At the r2SCAN level, Cu_Al in MoSi2-type Au2Al [I4/mmm, #139] (1 out of 9) shows a density of states within about 0.4 eV of the Fermi energy of 0.233 states/eV per atom. According to HSE06, a neutral Si-on-Mg antisite in Mg3RhAl3Si2 [P31m] (54-atom cell) has a density of states within about 0.4 eV of the Fermi energy of 0.288 states/eV per atom.